Calculated properties

harmonic transition-state theory on r²SCAN+rVV10//rev-vdW-DF2 predicts that the reaction Ru(hfac)2(CO)2* → Ru(CF3C(O)CC(CF3)O)(hfac)(CO)2* + H* on Ru(0001) precovered with 13.2 Al per nm² (1.59 nm² cell, hfac: hexafluoroacetylacetonate) (remark: the same calculation in rev-vdW-DF2 missed its lab check on clean surfaces' barriers; the surface itself rearranges; an adsorbed state may be short-lived; the barrier may be too high, as the path starts above the reactants' lowest state; the layer rearranges into a higher form than its reference, and a lower one may exist; the search may have missed a lower arrangement of the layer; may be too fast, as any rise to the separated fragments isn't counted) has a log10 of the forward rate constant in s⁻¹ (200 °C) of -2.2, a log10 of the forward rate constant in s⁻¹ (300 °C) of 0.5 and a log10 of the forward rate constant in s⁻¹ (400 °C) of 2.3.

harmonic transition-state theory on r²SCAN+rVV10//rev-vdW-DF2 predicts that cyclo[C(O)CCH2CHCHCHCHCH]* + * → cyclo[C(O)CCH2CHCHCCHCH]* + H* over Rh(100) (remark: the same calculation in rev-vdW-DF2 missed its lab check on barriers) has a log10 of the forward rate constant in s⁻¹ (200 °C) of 8.8, a log10 of the forward rate constant in s⁻¹ (300 °C) of 9.5, a log10 of the forward rate constant in s⁻¹ (400 °C) of 10.1 and a log10 of the backward rate constant in s⁻¹ (300 °C, per site at unit coverages) of 6.2.

harmonic transition-state theory on RPBE//rev-vdW-DF2 predicts that the formation of cyclo[C(CH3)CH2CH2CH2CH2]* and H* from cyclo[CH(CH3)CH2CH2CH2CH2]* on the Sc/Si-terminated ScSi(010) slab (bulk axes c < a < b) (remark: the reactant is unbound in this method, so this means little) has a log10 of the forward rate constant in s⁻¹ (200 °C) of -0.8, a log10 of the forward rate constant in s⁻¹ (300 °C) of 1.5 and a log10 of the forward rate constant in s⁻¹ (400 °C) of 3.2.

harmonic transition-state theory on r²SCAN+rVV10//rev-vdW-DF2 gives the elementary step CH3O* + * → HCHO* + H* on Ir(100) (remark: the same calculation in rev-vdW-DF2 missed its lab check on barriers) a log10 of the forward rate constant in s⁻¹ (200 °C) of 7.9, a log10 of the forward rate constant in s⁻¹ (300 °C) of 8.8, a log10 of the forward rate constant in s⁻¹ (400 °C) of 9.4 and a log10 of the backward rate constant in s⁻¹ (300 °C, per site at unit coverages) of 2.8.